Calculated properties

formula  space group  method  maximum ρλ over the transport axes [×10⁻¹⁶ Ω m²]
LaCo2B2N  I4/mmm  DFT (r2SCAN)  30.0